DFT results

4H-SiC, Ti_i, in its lowest form at each charge; HSE (remark: not checked against measurements); P_min (q = +1, E_F at VBM), lowest principal value of the elastic dipole tensor P_ij (P > 0 for expansion): 6.8 eV; intermediate principal value of the elastic dipole tensor (positive = expansive) for charge state +1, Fermi level at the VBM: 23.0 eV; most positive principal value of the elastic dipole tensor for charge state +1, Fermi level pinned at the VBM (positive for an expansive defect): 23.0 eV